| Crystal | Space group | System | Method | Remark | Result |
|---|---|---|---|---|---|
| Al3Cu4PtCo2 | P3m1 | neutral cobalt vacancy (V_Co) (11-fold site), 30 atoms per supercell | PBEsol+DMFT | - | maximum dynamically screened moment of a d shell in the paramagnetic state 0.866 μ_B; largest equal-time local magnetic moment of any d shell 1.595 μ_B |
| MnSrTeO6 | P312 | neutral interstitial oxygen (O_i), 27 atoms per supercell | PBEsol+DMFT | - | maximum dynamically screened moment of a d shell in the paramagnetic state 2.970 μ_B; largest equal-time local magnetic moment of any d shell 3.171 μ_B |
| Co3CrMg2S8 | R-3m | substitutional zinc impurity at the cobalt site (Zn_Co), substituted fraction x = 1/6 | PBEsol+DMFT | not the ground state | maximum dynamically screened moment of a d shell in the paramagnetic state 3.088 μ_B; largest equal-time local magnetic moment of any d shell 3.314 μ_B |
| Al2NiRh | P4/mmm | substitutional germanium impurity at the aluminum site (Ge_Al) (site 1 of 2), substituted fraction x = 1/12 | PBEsol+DMFT | - | maximum dynamically screened moment of a d shell in the paramagnetic state 0.093 μ_B; largest equal-time local magnetic moment of any d shell 1.099 μ_B |
| rock-salt CrN | Fm-3m | In substituting for Cr, 1 in 16 | PBEsol+DMFT | not the ground state | maximum dynamically screened moment of a d shell in the paramagnetic state 2.679 μ_B; largest equal-time local magnetic moment of any d shell 2.928 μ_B |
| Ru2ZrBa3O9 | P6_3/mmc | - | PBEsol+DMFT | - | maximum dynamically screened moment of a d shell in the paramagnetic state 0.979 μ_B; largest equal-time local magnetic moment of any d shell 1.685 μ_B |
| β-gallium(II) sulfide | P6_3/mmc | substitutional molybdenum impurity at the sulfur site (Mo_S), substituted fraction x = 1/16 | PBEsol+DMFT | - | maximum dynamically screened moment of a d shell in the paramagnetic state 3.615 μ_B; largest equal-time local magnetic moment of any d shell 3.785 μ_B |
| silver indium selenide | R-3m | substitutional nickel impurity at the silver site (Ni_Ag), substituted fraction x = 1/7 | PBEsol+DMFT | - | maximum dynamically screened moment of a d shell in the paramagnetic state 0.843 μ_B; largest equal-time local magnetic moment of any d shell 1.010 μ_B |
| BiFeLaBaO6 | Cm | neutral hydrogen in an interstitial position (H_i), 30 atoms per supercell | PBEsol+DMFT | - | maximum dynamically screened moment of a d shell in the paramagnetic state 4.478 μ_B; largest equal-time local magnetic moment of any d shell 4.537 μ_B |
| Ni2Pt4Fe3 | C2/m | - | PBEsol+DMFT | - | maximum dynamically screened moment of a d shell in the paramagnetic state 2.727 μ_B; largest equal-time local magnetic moment of any d shell 2.909 μ_B |
| NiK2Br5 | P4/mmm | substitutional sulfur impurity at the bromine site (S_Br) (5-fold site), substituted fraction x = 1/20 | PBEsol+DMFT | doubtful: the result may owe much to the strain of another method's geometry | maximum dynamically screened moment of a d shell in the paramagnetic state 1.449 μ_B; largest equal-time local magnetic moment of any d shell 1.681 μ_B |
| FeCaBa2O6 (110) | Fm-3m | film thickness 5.8 Å | PBEsol+DMFT | - | maximum dynamically screened moment of a d shell in the paramagnetic state 2.026 μ_B; largest equal-time local magnetic moment of any d shell 2.513 μ_B |
| Nb3Ge2 | P4/mbm | - | PBEsol+DMFT | - | maximum dynamically screened moment of a d shell in the paramagnetic state 0.121 μ_B; largest equal-time local magnetic moment of any d shell 1.733 μ_B; quasiparticle mass renormalization 1.106 |
| Nb2YO6 | C2/m | - | PBEsol+DMFT | - | maximum dynamically screened moment of a d shell in the paramagnetic state 0.320 μ_B; largest equal-time local magnetic moment of any d shell 1.419 μ_B; quasiparticle mass renormalization 1.493 |
| Ti3Sb (111) | Pm-3m | film thickness 11.8 Å | PBEsol+DMFT | - | maximum dynamically screened moment of a d shell in the paramagnetic state 0.398 μ_B; largest equal-time local magnetic moment of any d shell 1.728 μ_B; quasiparticle mass renormalization 1.325 |
| Ti6NO | R-3 | substitutional carbon impurity at the oxygen site (C_O), substituted fraction x = 1/4 | PBEsol+DMFT | - | maximum dynamically screened moment of a d shell in the paramagnetic state 0.123 μ_B; largest equal-time local magnetic moment of any d shell 1.615 μ_B |